First-principles data

NiNb3 (Pm-3n, #223) by SevenNet-0 (machine-learned potential) => shear modulus (Hill average) 40.84 GPa, Young's modulus (Hill average) 114.0 GPa, elastic constant C11 257.6 GPa, elastic constant C12 143.2 GPa, elastic constant C44 32.51 GPa, highest zone-centre vibration of the computed cell 206.4 cm⁻¹
Zn2CdSTeSe (Cm, #8) by Stillinger-Weber (force field) => shear modulus (Hill average) 33.95 GPa, Young's modulus (Hill average) 87.59 GPa, highest zone-centre vibration of the computed cell 417.7 cm⁻¹, energy of mixing from CdZn2STe2 and CdZn2SSe2 in the P3m1 structure 4.752 meV/atom, Poisson's ratio (Hill average) 0.290, longitudinal speed of sound in a polycrystal 4.673 km/s
Zn2CaRb2S4 (C2/m, #12) by r²SCAN => shear modulus (Hill average) 20.16 GPa, Young's modulus (Hill average) 50.21 GPa, Poisson's ratio (Hill average) 0.245, longitudinal speed of sound in a polycrystal 4.159 km/s, transverse speed of sound in a polycrystal 2.416 km/s, elastic Debye temperature 272.6 K
Cu8Zn2GaGe (P-1) by MACE-MPA-0 (machine-learned potential) => shear modulus (Hill average) 33.95 GPa, Young's modulus (Hill average) 92.82 GPa, highest zone-centre vibration of the computed cell 219.2 cm⁻¹, energy of mixing from Cu4ZnGa and Cu4ZnGe in the C2/m structure -1.440 meV/atom, Poisson's ratio (Hill average) 0.367, longitudinal speed of sound in a polycrystal 4.391 km/s
Hg3BeTe4 (I-42m, #121) by r²SCAN => shear modulus (Hill average) 18.27 GPa, Young's modulus (Hill average) 48.20 GPa, elastic constant C11 59.95 GPa, elastic constant C12 36.68 GPa, elastic constant C13 36.79 GPa, elastic constant C33 58.70 GPa
Sn2V (P6_222, #180) by PET-OMat-S (machine-learned potential) => shear modulus (Hill average) 49.39 GPa, Young's modulus (Hill average) 123.3 GPa, elastic constant C11 133.2 GPa, elastic constant C12 39.82 GPa, elastic constant C13 56.10 GPa, elastic constant C33 174.8 GPa
ZrMgK2Se2S2 (P2/m, #10) by GGA-PBEsol => shear modulus (Hill average) 26.70 GPa, Young's modulus (Hill average) 66.94 GPa, highest zone-centre vibration of the computed cell 288.7 cm⁻¹, energy of mixing from K2MgZrS4 and K2MgZrSe4 in the P2/m structure 4.007 meV/atom, Poisson's ratio (Hill average) 0.254, longitudinal speed of sound in a polycrystal 4.752 km/s
KAgC2 (P4/mmm) by GGA-PBEsol => shear modulus (Hill average) 16.55 GPa, Young's modulus (Hill average) 42.68 GPa, elastic constant C11 29.31 GPa, elastic constant C12 15.14 GPa, elastic constant C13 1.85 GPa, elastic constant C33 322.7 GPa
SnAu3La3Mg2 (Amm2, #38) by MACE-MPA-0 (machine-learned potential) => shear modulus (Hill average) 25.18 GPa, Young's modulus (Hill average) 66.40 GPa, Poisson's ratio (Hill average) 0.318, longitudinal speed of sound in a polycrystal 3.346 km/s, transverse speed of sound in a polycrystal 1.727 km/s, elastic Debye temperature 195.1 K
TlKSe2 (I4/mcm, #140) by HSE => shear modulus (Hill average) 10.92 GPa, Young's modulus (Hill average) 27.64 GPa, elastic constant C11 33.54 GPa, elastic constant C12 11.19 GPa, elastic constant C13 6.05 GPa, elastic constant C33 68.22 GPa
Ti4CSb2 (I4/mmm, #139) by PET-OMAD-S (machine-learned potential) => shear modulus (Hill average) 39.34 GPa, Young's modulus (Hill average) 104.9 GPa, elastic constant C11 180.3 GPa, elastic constant C12 72.17 GPa, elastic constant C13 49.60 GPa, elastic constant C33 239.8 GPa
TaFe4Al3 (P4/mmm) by PET-OMat-S (machine-learned potential) => shear modulus (Hill average) 98.66 GPa, Young's modulus (Hill average) 251.1 GPa, elastic constant C11 298.5 GPa, elastic constant C12 127.1 GPa, elastic constant C13 129.2 GPa, elastic constant C33 289.6 GPa